Relaxed structures from a DFT study of the reaction Cl* → Cl(g) (desorption of a radical) at a surface C atom on otherwise H-covered diamond(001)-2×1

They can include metastable forms and reference structures, such as a clean host or a free molecule. Learned potentials proposed many of the starting structures, and made any amorphous part.

A slab (C112ClH31), relaxed in r2SCAN+rVV10 with the first 48 atoms held:
144
Lattice="10.0618 0 0 0 10.0618 0 0 0 20" pbc="T T F"
H 0 2.59 6
H 2.515 2.59 6
H 5.031 2.59 6
H 7.546 2.59 6
H 0 4.957 6
H 2.515 4.957 6
H 5.031 4.957 6
H 7.546 4.957 6
H 0 7.62 6
H 2.515 7.62 6
H 5.031 7.62 6
H 7.546 7.62 6
H 0 9.988 6
H 2.515 9.988 6
H 5.031 9.988 6
H 7.546 9.988 6
C 0 2.973 7.01
C 2.515 2.973 7.01
C 5.031 2.973 7.01
C 7.546 2.973 7.01
C 0 4.573 7.01
C 2.515 4.573 7.01
C 5.031 4.573 7.01
C 7.546 4.573 7.01
C 0 8.004 7.01
C 2.515 8.004 7.01
C 5.031 8.004 7.01
C 7.546 8.004 7.01
C 0 9.604 7.01
C 2.515 9.604 7.01
C 5.031 9.604 7.01
C 7.546 9.604 7.01
C 1.258 0 7.785
C 3.773 0 7.785
C 6.289 0 7.785
C 8.804 0 7.785
C 1.258 2.515 7.785
C 3.773 2.515 7.785
C 6.289 2.515 7.785
C 8.804 2.515 7.785
C 1.258 5.031 7.785
C 3.773 5.031 7.785
C 6.289 5.031 7.785
C 8.804 5.031 7.785
C 1.258 7.546 7.785
C 3.773 7.546 7.785
C 6.289 7.546 7.785
C 8.804 7.546 7.785
C 1.265 1.258 8.623
C 3.765 1.258 8.623
C 6.296 1.258 8.622
C 8.797 1.257 8.621
C 1.265 6.288 8.623
C 3.765 6.288 8.623
C 6.296 6.288 8.622
C 8.797 6.289 8.621
C 1.267 3.773 8.783
C 3.763 3.773 8.784
C 6.299 3.773 8.782
C 8.795 3.773 8.781
C 1.267 8.804 8.782
C 3.764 8.804 8.782
C 6.299 8.804 8.781
C 8.795 8.804 8.782
C 0 1.257 9.497
C 5.03 1.258 9.499
C 0 6.289 9.497
C 5.03 6.289 9.499
C 2.516 1.258 9.601
C 7.547 1.257 9.596
C -0.001 3.773 9.586
C 5.03 3.773 9.587
C 2.516 6.288 9.601
C 7.547 6.29 9.596
C 0 8.804 9.586
C 5.032 8.804 9.583
C 2.515 3.773 9.69
C 7.547 3.773 9.684
C 2.515 8.804 9.686
C 7.547 8.804 9.685
C 0 0.015 10.393
C 5.032 0.013 10.39
C 5.033 2.503 10.396
C 10.06 2.5 10.391
C 5.033 5.043 10.396
C 10.06 5.047 10.391
C 0.001 7.532 10.393
C 5.032 7.533 10.39
C 2.516 0.012 10.573
C 7.547 0.012 10.571
C 2.512 2.505 10.579
C 7.548 2.5 10.567
C 2.512 5.041 10.579
C 7.548 5.046 10.567
C 2.516 7.534 10.573
C 7.548 7.534 10.57
C 1.168 0.015 11.384
C 3.865 0.013 11.378
C 6.202 0.013 11.38
C 8.893 0.014 11.382
C 1.162 2.502 11.386
C 3.86 2.496 11.395
C 6.206 2.498 11.379
C 8.89 2.5 11.378
C 1.162 5.044 11.386
C 6.206 5.048 11.379
C 8.89 5.047 11.378
C 3.86 5.05 11.395
C 1.168 7.531 11.384
C 3.865 7.534 11.378
C 6.202 7.533 11.38
C 8.893 7.532 11.382
C 4.224 1.249 12.207
C 0.809 1.258 12.209
C 5.847 1.256 12.206
C 9.248 1.258 12.206
C 0.795 3.773 12.181
C 4.247 3.773 12.178
C 5.867 3.773 12.17
C 9.24 3.773 12.173
C 0.81 6.288 12.209
C 4.224 6.298 12.207
C 5.846 6.291 12.206
C 9.248 6.289 12.206
C 0.813 8.804 12.18
C 4.22 8.804 12.177
C 5.846 8.804 12.178
C 9.248 8.804 12.179
H 3.793 1.24 13.209
H 1.244 1.263 13.213
H 6.279 1.257 13.211
H 8.811 1.259 13.21
H 1.206 3.773 13.188
H 6.271 3.773 13.185
H 8.813 3.773 13.181
H 1.244 6.284 13.213
H 3.793 6.306 13.209
H 6.279 6.289 13.211
H 8.812 6.287 13.21
H 1.235 8.804 13.19
H 3.795 8.804 13.185
H 6.269 8.804 13.187
H 8.824 8.804 13.188
Cl 3.655 3.773 13.9
